## K3AuSn4 in Pmmn
r²SCAN+rVV10 results
electron density-of-states effective mass: 0.66 m₀
lightest principal electron mass: 0.16 m₀
heaviest principal electron mass: 1.14 m₀
CB to CB+1 separation ΔE at the CBM k-point: 0.00 eV
valence-band DOS effective mass: 1.87 m₀
smallest principal effective mass of holes: 0.28 m₀

## CrSeBr (chromium selenide bromide) in Pmmn
r²SCAN+rVV10 results
electron density-of-states effective mass: 2.12 m₀
lightest principal electron mass: 0.22 m₀
heaviest principal electron mass: 11.59 m₀
CB to CB+1 separation ΔE at the CBM k-point: 0.21 eV
valence-band DOS effective mass: 0.73 m₀
smallest principal effective mass of holes: 0.08 m₀

## ordered W0.5Mo0.5O3 in Pm
r²SCAN+D4 results
electron density-of-states effective mass: 2.13 m₀
smallest vertical gap to the next band up among states near the conduction band edge: 0.34 eV
lightest principal electron mass: 0.48 m₀
CB to CB+1 separation ΔE at the CBM k-point: 0.35 eV
valence-band DOS effective mass: 4.34 m₀
smallest separation ΔE_min to the next band for near-edge hole states: 0.02 eV

## KInTe2 in I-4m2
r²SCAN+rVV10 results
electron density-of-states effective mass: 0.17 m₀
lightest principal electron mass: 0.14 m₀
heaviest principal electron mass: 0.20 m₀
CB to CB+1 separation ΔE at the CBM k-point: 1.48 eV
valence-band DOS effective mass: 3.71 m₀
smallest principal effective mass of holes: 0.56 m₀

## SrCaSn in Pnma
r²SCAN+rVV10 results
electron density-of-states effective mass: 0.38 m₀
lightest principal electron mass: 0.11 m₀
heaviest principal electron mass: 0.81 m₀
CB to CB+1 separation ΔE at the CBM k-point: 0.81 eV
valence-band DOS effective mass: 1.03 m₀
smallest principal effective mass of holes: 0.23 m₀

## Rb2AgBr3 in Pnma
r²SCAN+rVV10 results
electron density-of-states effective mass: 0.37 m₀
lightest principal electron mass: 0.31 m₀
heaviest principal electron mass: 0.43 m₀
CB to CB+1 separation ΔE at the CBM k-point: 0.72 eV
valence-band DOS effective mass: 9.02 m₀
smallest principal effective mass of holes: 3.11 m₀

## tetragonal PbTiO3 in P4mm
r²SCAN+rVV10 results
electron density-of-states effective mass: 3.20 m₀
lightest principal electron mass: 0.61 m₀
CB to CB+1 separation ΔE at the CBM k-point: 1.12 eV
valence-band DOS effective mass: 0.92 m₀
smallest principal effective mass of holes: 0.42 m₀
effective hole mass m_h* along the direction of largest mass: 1.02 m₀

## Hg2O (mercury(I) oxide) in C2/c
r2SCAN results
electron density-of-states effective mass: 0.40 m₀
lightest principal electron mass: 0.18 m₀
heaviest principal electron mass: 0.68 m₀
CB to CB+1 separation ΔE at the CBM k-point: 2.22 eV
valence-band DOS effective mass: 1.73 m₀
smallest principal effective mass of holes: 0.36 m₀

## MgAlCrO4 in Imma
r²SCAN+U results
electron density-of-states effective mass: 1.88 m₀
smallest vertical gap to the next band up among states near the conduction band edge: 0.00 eV
lightest principal electron mass: 1.15 m₀
heaviest principal electron mass: 2.09 m₀
CB to CB+1 separation ΔE at the CBM k-point: 0.14 eV
valence-band DOS effective mass: 7.26 m₀

## BiMnTe2I in P3m1
r²SCAN+rVV10 results
electron density-of-states effective mass: 0.91 m₀
lightest principal electron mass: 0.25 m₀
heaviest principal electron mass: 1.45 m₀
CB to CB+1 separation ΔE at the CBM k-point: 0.22 eV
valence-band DOS effective mass: 4.44 m₀
smallest principal effective mass of holes: 0.89 m₀

## Na2Pd3O4 in Immm
r2SCAN results
electron density-of-states effective mass: 4.86 m₀
lightest principal electron mass: 0.92 m₀
heaviest principal electron mass: 44 m₀
CB to CB+1 separation ΔE at the CBM k-point: 0.96 eV
valence-band DOS effective mass: 2.72 m₀
smallest principal effective mass of holes: 0.31 m₀

## BaZnSi2O6 in C2/c
r2SCAN results
electron density-of-states effective mass: 0.42 m₀
lightest principal electron mass: 0.40 m₀
heaviest principal electron mass: 0.45 m₀
CB to CB+1 separation ΔE at the CBM k-point: 1.98 eV
valence-band DOS effective mass: 5.19 m₀
smallest principal effective mass of holes: 2.57 m₀

## HfSeS2 in Pm
r²SCAN+D4 results
electron density-of-states effective mass: 1.52 m₀
smallest vertical gap to the next band up among states near the conduction band edge: 0.20 eV
lightest principal electron mass: 0.14 m₀
heaviest principal electron mass: 15.72 m₀
CB to CB+1 separation ΔE at the CBM k-point: 0.26 eV
valence-band DOS effective mass: 2.24 m₀

## Bi3SBr3 in C2/m
r²SCAN+rVV10 results
electron density-of-states effective mass: 0.49 m₀
lightest principal electron mass: 0.22 m₀
heaviest principal electron mass: 4.01 m₀
CB to CB+1 separation ΔE at the CBM k-point: 0.84 eV
valence-band DOS effective mass: 1.43 m₀
smallest principal effective mass of holes: 0.38 m₀

## Cs2TeI6 (cesium tellurium iodide) in Fm-3m
r²SCAN+rVV10 results
electron density-of-states effective mass: 0.71 m₀
lightest principal electron mass: 0.29 m₀
heaviest principal electron mass: 0.29 m₀
CB to CB+1 separation ΔE at the CBM k-point: 1.46 eV
valence-band DOS effective mass: 8.13 m₀
smallest principal effective mass of holes: 1.32 m₀

## In4SiO4 in I4_1/a
r2SCAN results
electron density-of-states effective mass: 0.60 m₀
lightest principal electron mass: 0.38 m₀
heaviest principal electron mass: 0.39 m₀
CB to CB+1 separation ΔE at the CBM k-point: 0.68 eV
valence-band DOS effective mass: 4.21 m₀
smallest principal effective mass of holes: 0.67 m₀

## LiCaSb in Pnma
r²SCAN+rVV10 results
electron density-of-states effective mass: 0.92 m₀
lightest principal electron mass: 0.26 m₀
heaviest principal electron mass: 1.08 m₀
CB to CB+1 separation ΔE at the CBM k-point: 0.59 eV
valence-band DOS effective mass: 0.35 m₀
smallest principal effective mass of holes: 0.15 m₀

## Na2CdGeO4 in Pc
r2SCAN results
electron density-of-states effective mass: 0.38 m₀
lightest principal electron mass: 0.37 m₀
heaviest principal electron mass: 0.40 m₀
CB to CB+1 separation ΔE at the CBM k-point: 3.21 eV
valence-band DOS effective mass: 14.43 m₀
smallest principal effective mass of holes: 6.72 m₀

## Li2PbGeS4 in I-42m
r²SCAN+rVV10 results
electron density-of-states effective mass: 2.49 m₀
lightest principal electron mass: 0.44 m₀
heaviest principal electron mass: 0.45 m₀
CB to CB+1 separation ΔE at the CBM k-point: 1.30 eV
valence-band DOS effective mass: 2.90 m₀
smallest principal effective mass of holes: 0.54 m₀

## NaZnP in P4/nmm
r2SCAN results
electron density-of-states effective mass: 0.50 m₀
lightest principal electron mass: 0.19 m₀
heaviest principal electron mass: 4.48 m₀
CB to CB+1 separation ΔE at the CBM k-point: 0.48 eV
valence-band DOS effective mass: 2.06 m₀
smallest principal effective mass of holes: 0.32 m₀

## BaSrCa2Te4 in P6_3/mmc
r²SCAN+rVV10 results
electron density-of-states effective mass: 1.14 m₀
lightest principal electron mass: 0.40 m₀
heaviest principal electron mass: 0.53 m₀
CB to CB+1 separation ΔE at the CBM k-point: 0.25 eV
valence-band DOS effective mass: 0.55 m₀
smallest principal effective mass of holes: 0.22 m₀

## LiAs (lithium monoarsenide) in P2_1/c
r2SCAN results
electron density-of-states effective mass: 0.98 m₀
lightest principal electron mass: 0.41 m₀
heaviest principal electron mass: 1.31 m₀
CB to CB+1 separation ΔE at the CBM k-point: 0.81 eV
valence-band DOS effective mass: 1.30 m₀
smallest principal effective mass of holes: 0.34 m₀

## CuHgSeBr in Pmma
r²SCAN+D4 results
electron density-of-states effective mass: 0.35 m₀
smallest vertical gap to the next band up among states near the conduction band edge: 0.70 eV
lightest principal electron mass: 0.25 m₀
heaviest principal electron mass: 0.55 m₀
CB to CB+1 separation ΔE at the CBM k-point: 0.82 eV
valence-band DOS effective mass: 2.76 m₀

## BaAgP in P63/mmc
r²SCAN+rVV10 results
electron density-of-states effective mass: 1.11 m₀
lightest principal electron mass: 0.43 m₀
heaviest principal electron mass: 0.92 m₀
CB to CB+1 separation ΔE at the CBM k-point: 0.13 eV
valence-band DOS effective mass: 0.43 m₀
smallest principal effective mass of holes: 0.16 m₀

## double perovskite Sr2CdWO6 in P2_1/c
r2SCAN results
electron density-of-states effective mass: 2.13 m₀
lightest principal electron mass: 1.39 m₀
heaviest principal electron mass: 5.38 m₀
CB to CB+1 separation ΔE at the CBM k-point: 0.16 eV
valence-band DOS effective mass: 4.95 m₀
smallest principal effective mass of holes: 2.39 m₀

## FeIn2GaTe4 in C2
r²SCAN+rVV10 results
electron density-of-states effective mass: 3.23 m₀
lightest principal electron mass: 1.29 m₀
heaviest principal electron mass: 3.67 m₀
CB to CB+1 separation ΔE at the CBM k-point: 0.11 eV
valence-band DOS effective mass: 0.84 m₀
smallest principal effective mass of holes: 0.46 m₀

## Sc3Ni2PtBi3 in I-4m2
r²SCAN+rVV10 results
electron density-of-states effective mass: 3.29 m₀
lightest principal electron mass: 0.83 m₀
heaviest principal electron mass: 2.54 m₀
CB to CB+1 separation ΔE at the CBM k-point: 0.35 eV
valence-band DOS effective mass: 0.82 m₀
smallest principal effective mass of holes: 0.35 m₀

## Cr2Se2BrCl in Pmm2
r²SCAN+rVV10 results
electron density-of-states effective mass: 2.14 m₀
lightest principal electron mass: 0.21 m₀
heaviest principal electron mass: 12.38 m₀
CB to CB+1 separation ΔE at the CBM k-point: 0.21 eV
valence-band DOS effective mass: 0.83 m₀
smallest principal effective mass of holes: 0.22 m₀

## Ag2SrGeS4 in I222
r2SCAN results
electron density-of-states effective mass: 0.284 m₀
lightest principal electron mass: 0.198 m₀
heaviest principal electron mass: 0.447 m₀
CB to CB+1 separation ΔE at the CBM k-point: 1.61 eV
valence-band DOS effective mass: 0.48 m₀
smallest principal effective mass of holes: 0.346 m₀

## fergusonite yttrium niobate in C2/c
r2SCAN results
electron density-of-states effective mass: 3.63 m₀
lightest principal electron mass: 1.13 m₀
heaviest principal electron mass: 4.61 m₀
CB to CB+1 separation ΔE at the CBM k-point: 0.26 eV
valence-band DOS effective mass: 2.70 m₀
smallest principal effective mass of holes: 1.32 m₀

## BaMgSnS4 in I-4
r2SCAN results
electron density-of-states effective mass: 0.78 m₀
lightest principal electron mass: 0.71 m₀
heaviest principal electron mass: 0.86 m₀
CB to CB+1 separation ΔE at the CBM k-point: 1.82 eV
valence-band DOS effective mass: 1.76 m₀
smallest principal effective mass of holes: 1.58 m₀

## Tl3AsO4 in P63
r2SCAN results
electron density-of-states effective mass: 0.41 m₀
lightest principal electron mass: 0.38 m₀
heaviest principal electron mass: 0.49 m₀
CB to CB+1 separation ΔE at the CBM k-point: 0.94 eV
valence-band DOS effective mass: 4.98 m₀
smallest principal effective mass of holes: 1.25 m₀